DFT results

[HSE] Al4Ga5InP6Sb4 [C2]: energy relative to the composition-weighted average of In3Al2P3Sb2 and Ga3Al2P3Sb2 in their Imm2 forms = 0.460 meV per atom